Computed values

1. HfO2 (Pca21), Mn migration by the interstitial mechanism, path: the lowest for long-range travel along one line, charge 0: DFT-PBEsol (remark: a change of spin could lower the barrier; a rival form or path lies close; not checked against measurements) volume of migration, defined as +∂Em/∂p 4.3 Å³
2. TiN(111) capped by 1 ML O in the next-layer N positions, with one in three O bearing H, acetylacetone (enol) adsorbed, 0.93 nm² supercell: optB88-vdW//r²SCAN+rVV10 (remark: not checked against measurements) molecular ΔE_ads (negative for binding) -1.15 eV
3. gaseous FeF(CO)4, name: tetracarbonylfluoroiron: ωB97M-V//ωB97X-D3(BJ) (remark: not checked against measurements) vertical electron affinity (VEA) 1.24 eV
4. reaction SBr(g) + e⁻ → S⁺(g) + Br⁻(g) + e⁻: CCSD(T)//ωB97X-D3(BJ) (remark: not checked against measurements) thermodynamic threshold energy at 0 K 9.38 eV
5. am-InGaZnO4 with a surface OH concentration of 6.9 per nm², O atom (in HMoO3; bonded to Mo, and to Ga of the surface) of the adsorbed product of the step O-MoO2Cl* + H2O → O-MoO2(OH)* + HCl (earlier: MoO2Cl2 binds at O-H and loses Cl as HCl), θ = 0.86 nm⁻²: HSE06 ΔSCF on r²SCAN+rVV10 geometries (remark: not checked against measurements; one small patch, and a learned potential made the glass; the surface is metastable, as it has a lower form; the product may have lower forms) O 1s core-level shift with respect to Mo-bound O in gaseous MoO2Cl2 -2.29 eV
6. gas-phase reaction AsHCl2 → AsCl2 + H: a collision-limit estimate on CCSD(T)//PBE0-D3(BJ) (remark: not checked against measurements) log10 of the upper-bound first-order rate constant (s⁻¹) in the high-pressure limit at 200 °C -13.9, log10 of the upper-bound first-order rate constant (s⁻¹) in the high-pressure limit at 300 °C -8.6, log10 of the upper-bound first-order rate constant (s⁻¹) in the high-pressure limit at 400 °C -4.9
7. zinc-blende gallium monoarsenide, O–vacancy defect pair (O_{As}–Vac_{Ga}), charge -1, spin 1/2, about Cs symmetry, nucleus: Ga with 4 As at 2.43 to 2.48 Å, 2.43 Å from the atom with the most spin, mean of 2 alike: PBEsol on HSE06 geometries Voronoi atomic spin population ρ 0.010 electrons
8. Zr(Hf) substitutional point defect at the 180° domain wall with (010) wall plane in FE orthorhombic Pca2_1 HfO2, with the tetragonal pattern kept and the polar layers in register, at -1% biaxial strain across the polar axis, charge 0, defect at (0, 0, 0) of the non-polar parent's cell, one defect per 53 Å² of wall: HSE06 on r²SCAN+rVV10 geometries (remark: not checked against measurements) defect–domain-wall binding energy (positive = attractive) 0.024 eV, magnitude of ΔE between the domains on either side of the wall 0.001 eV
9. polar orthorhombic zirconium(IV) oxide, Ar in an interstitial position (Ar_{i}): hybrid DFT (HSE06) (remark: the guest may have taken a host atom's site) d_min(Ar–Zr), q = +2 2.47 Å
10. La-substituted GaN in the layered hexagonal phase, kept flat, with La at 16.7% cation-site occupancy, εxx = εyy = +1% referred to the wurtzite phase's (0001) plane, one SQS realization, Ga40La8N48: DFT (LDA) (remark: not checked against measurements) energy above the wurtzite film 418.4 meV per formula unit
11. α-cristobalite SiO2(101) with 4.9 single silanols per nm², C atom (bonded to 3 H and Ga; one of 3 alike) of intact adsorbed GaMe3, coverage 0.61 per nm²: HSE06 ΔSCF on r²SCAN+rVV10 geometries (remark: not checked against measurements) ΔBE(C 1s) vs. C bonded to 3 H and Ga in GaMe3(g) -0.77 eV
12. amorphous In-Ga-Zn-O (In:Ga:Zn = 3:1:2), O atom (bonded to 1 In, 1 Ga and 2 Zn at 1.95 to 2.18 Å), pristine, quenched model 6: r²SCAN with semicore states (remark: such values missed their lab check; a learned potential made the glass) C_Q(¹⁷O) 0.76 MHz
13. polar orthorhombic (space group No. 29) ZrO2 with Sc on 6.25% of cation sites, compensating V_O on 1.56% and uncompensated V_O on 1.56% of O sites, 0 GPa, Zr30Sc2O62 quasirandom supercell, single configuration, single domain, 1-axis on the long axis, 3-axis on the polarization vector as defined from cubic fluorite: DFT (r2SCAN) (remark: not checked against measurements) C11 341 GPa, C22 371 GPa, C33 371 GPa, C23 125 GPa, C13 105 GPa, C12 135 GPa
14. F* + Si2H6* → HF* + SiH3SiH2* on Si-terminated tetragonal MoSi2(112): RPBE//rev-vdW-DF2 (remark: a lower path, on which other bonds change too, may exist) activation energy relative to the separately adsorbed reactants 2.00 eV
15. boron monophosphide (No. 216), Te on P's site at the coherent twin boundary on (111), rotation twin, charge state +1, relative to the same bulk site on the lower-energy side of the polar boundary: PBEsol on rescaled r²SCAN geometries (VASP) (remark: not checked against measurements; uncertain by about 0.005 eV from the potential step across the fault) site energy ΔE in a hexagonal (h) stacking environment, 1.0 Å from the centre of the planar defect towards the cation-terminated face -0.050 eV, relative defect energy ΔE at a cubic (k) site 1.6 Å from the fault mid-plane towards the anion-polar face -0.006 eV
16. aqueous cleavage of the Si-O bond of Si(CH=CH2)(OH)2-OSiH3 (a cluster model of a low-k film or a silane's monolayer) by H3PO4, microsolvated by 3 extra waters, 1 mol/L etchant, associative route: B3LYP-D4/C-PCM (remark: this method missed its lab check) G(top) − G(bottom) at 25 °C for the two points that set the ωB97M-V barrier 85.6 kJ mol⁻¹
17. elementary step cyclo[C(CHCH2)CCCHCH]* → cyclo[C(CHCH)CCCHCH]* + H* on the Ru(10-15) surface: optB88-vdW//rev-vdW-DF2 (remark: not checked against measurements) reaction energy at infinite separation of the adsorbed species -0.04 eV
18. Si(111) with every top Si atom bearing a single H, etch step (*Si)3SiF + H2O(g) → (*Si)2SiF(OH) + *SiH (H2O breaking the Si-Si back bond), 1.15 nm² surface cell: ωB97M-V//r²SCAN+rVV10 with a CCSD(T) cluster correction (remark: r2SCAN+rVV10 missed its lab check on barriers) ΔE‡ relative to the adsorbed state 1.93 eV, transition state energy with respect to the separated reactants 1.73 eV, Ea,rev 1.92 eV
19. carbon (No. 227), substitutional Al (Al_{C}), charge +1, spin 1, about C3v symmetry, nucleus: C with 4 C at 1.49 to 1.56 Å, 1.49 Å from the atom with the most spin, mean of 3 alike: hybrid DFT (HSE06) (remark: probably depends on the cell's size) isotropic ¹³C hyperfine coupling constant -4.74 MHz, dipolar ¹³C hyperfine coupling constant T (A∥ = a_iso + 2T) 1.31 MHz, Voronoi atomic spin population ρ 0.011 electrons, atomic s spin population ρs (PAW sphere) -0.001 electrons, Np↑ − Np↓ in the atom's PAW sphere 0.006 electrons
20. reaction Al(N(CH3)2)(CH3)* → Al(CH3)* + N(CH3)2* on Mo(111): rev-vdW-DF2 (remark: this method missed its lab check) Ea from the adsorbed reactant 0.46 eV
21. isolated He⁰–Rb⁰ atom pair, lowest state found, referenced to the free atoms: scalar-relativistic LDA (remark: not checked against measurements) interaction energy at a separation of 0.7 Å 75.84 eV, interaction energy at a separation of 0.8 Å 50.35 eV, interaction energy at a separation of 0.9 Å 34.89 eV, interaction energy at a separation of 1 Å 24.75 eV, interaction energy at a separation of 1.1 Å 17.72 eV, interaction energy at a separation of 1.2 Å 12.67 eV
22. bare MgO(100) surface, reaction Mg* + BF3(g) → [1 B in Mg's place, with 1 F adsorbed]* + MgF2(g) at a top Mg atom (originally bonded to 5 O), 1.41 nm² surface cell: RPBE//r²SCAN+rVV10 (remark: not checked against measurements) conversion reaction energy 2.67 eV
23. isolated Sb⁰–Te⁰ atom pair, CM-frame energies, classical scattering off the repulsive wall of the lowest electronic state found: scalar-relativistic ωB97M-V (remark: not checked against measurements) momentum-transport cross section for collisions at 100 eV 5.81 Å², momentum-transport cross section for collisions at 300 eV 3.74 Å², momentum-transport cross section for collisions at 1000 eV 2.13 Å², momentum-transport cross section for collisions at 3000 eV 1.13 Å²
24. t-Hf0.5Zr0.5O2 (space group P42/nmc) with uncompensated vacancies on 6.25% of the O sublattice, fully relaxed Hf16Zr16O60 supercell, one special quasi-random structure: hybrid DFT (HSE06) (remark: not checked against measurements) direction-averaged optical permittivity 5.41
25. LuB2C2 (No. 127), r2SCAN-relaxed structure: DFT-PBEsol ballistic-limit conductance per cross-sectional area, current crossing the (001) plane 0.554 ×10¹⁵ S/m², ballistic-limit conductance per cross-sectional area, current crossing the (100) plane 0.491 ×10¹⁵ S/m², ballistic-limit conductance per cross-sectional area, current crossing the (110) plane 0.494 ×10¹⁵ S/m², ballistic-limit conductance per cross-sectional area, current crossing the (101) plane 0.509 ×10¹⁵ S/m², ballistic-limit conductance per cross-sectional area, current crossing the (111) plane 0.506 ×10¹⁵ S/m²
26. gas-phase reaction AlH2(SiH3) → AlH + SiH4: transition-state theory on ωB97M-V//PBE0-D3(BJ) (remark: not checked against measurements) base-10 logarithm of the high-pressure limiting rate constant (in s⁻¹) at 200 °C -7.4, base-10 logarithm of the high-pressure limiting rate constant (in s⁻¹) at 300 °C -3.9, base-10 logarithm of the high-pressure limiting rate constant (in s⁻¹) at 400 °C -1.5
27. amorphous In-Ga-Zn-O (In:Ga:Zn = 2:1:1), In atom (bonded to 6 O; 2.67 Å from the defect) at interstitial H (charge +1; as a hydroxyl; nearest metals Ga at 2.3 Å, Zn at 2.5 Å, In at 2.7 Å, Ga at 2.7 Å and Zn at 2.8 Å): DFT (r2SCAN) (remark: not checked against measurements; a learned potential made the glass; without the cell's charged background, about 0.2 eV higher per unit of positive charge; with the core hole its sign may differ) In 1s binding energy shift in the initial-state approximation, relative to the In mean in the pristine film -0.08 eV, In 1s binding energy shift without final-state effects, relative to the same atom in the absence of the defect 0.22 eV
28. dissociative electron ionisation of an isolated SiOCl2 molecule giving neutral SiOCl, Cl⁺ and 2 outgoing electrons: ωB97M-V//ωB97X-D3(BJ) (remark: not checked against measurements) thermodynamic threshold energy at 0 K 17.33 eV
29. Mg at the Rh(111)/α-Al2O3(0001) coincidence interface with Al-terminated α-Al2O3, area per solute 0.75 nm², supercell with 3:1 surface cells, rotation angle 30°, in-plane strains in Al2O3 of -2.2% and -2.2%: RPBE (remark: not checked against measurements; an idealized interface, with no sites tried inside the Al2O3; the cell's two interfaces act on each other across the thin layer; a lower structure may exist; a lower, rearranged form isn't counted) segregation energy at the preferred site with respect to the substitutional position in bulk Rh (negative = exothermic) -0.47 eV
30. HfO2 in the tetragonal P42/nmc structure with Cd replacing 9.38% of the cations, charge-balanced by vacancies on 4.69% of the O sites, fully relaxed Hf29Cd3O61 supercell, one special quasi-random structure: DFT-PBEsol (remark: the same calculation in r2SCAN+rVV10 missed its lab check; the tetragonal cell is distorted, and is tetragonal only on average; linear only in small fields) mean strain-clamped static permittivity, electronic plus ionic 31.2, smallest principal component of the clamped static dielectric tensor 25.1, intermediate principal clamped static permittivity ε^S 30.8, maximum principal value of the clamped static dielectric tensor (constant strain) 37.5
31. perovskite CaTiO3:Y,Al (2 Y_Ca + 2 Al_Ti per 8 f.u.), SG P1, 1 SQS cell, unstressed: r²SCAN+rVV10 (remark: not checked against measurements) Ca effective coordination number 7.6, greatest distance of any Ca atom from its ideal site 0.26 Å, average distance from Ti to its bonded neighbors 1.946 Å, shortest nearest-neighbour bond length at Ti sites 1.875 Å, Ti effective coordination number 5.9, greatest distance of any Ti atom from its ideal site 0.07 Å
32. Mo(NH2)(PF3)(ads) on β-Mo2N(001) (Mo/N-term.): rev-vdW-DF2 (remark: some starts fell apart, so it may be short-lived) q_ads (Bader) -0.54 e, Δφ on adsorption at 1.08 nm² per adsorbate -0.07 eV, upper end of the adsorbate's harmonic vibrational spectrum 3426 cm^-1